Calculated properties

Fd-3m ZnAl2O4(100) on I-4 ZnGa2Te4(100) was studied in r2SCAN+rVV10 with HSE06 band edges, where its valence band offset (ZnAl<sub>2</sub>O<sub>4</sub> relative to ZnGa<sub>2</sub>Te<sub>4</sub>) equals -3.73 eV and its conduction band offset (ZnAl<sub>2</sub>O<sub>4</sub> relative to ZnGa<sub>2</sub>Te<sub>4</sub>) equals 0.769 eV.

Within r2SCAN+rVV10 with HSE06 band edges, cubic LaAlO<sub>3</sub>(110) with a monoclinic Bi<sub>2</sub>In<sub>4</sub>S<sub>9</sub>(100) overlayer is found to have a valence band offset (Bi<sub>2</sub>In<sub>4</sub>S<sub>9</sub> relative to LaAlO<sub>3</sub>) of 1.23 eV and a conduction band offset (Bi<sub>2</sub>In<sub>4</sub>S<sub>9</sub> relative to LaAlO<sub>3</sub>) of -1.33 eV.

tetragonal CsAuCl<sub>3</sub>(112) with a cubic PbS(110) overlayer was studied in r2SCAN+rVV10 with HSE06 band edges, where its valence band offset (PbS relative to CsAuCl<sub>3</sub>) equals 1.08 eV and its conduction band offset (PbS relative to CsAuCl<sub>3</sub>) equals 0.683 eV.

orthorhombic BiInO<sub>3</sub>(110) with a hexagonal InN(11-20) overlayer was studied in r2SCAN+rVV10 with HSE06 band edges, where its valence band offset (InN relative to BiInO<sub>3</sub>) equals 0.287 eV and its conduction band offset (InN relative to BiInO<sub>3</sub>) equals -2.87 eV.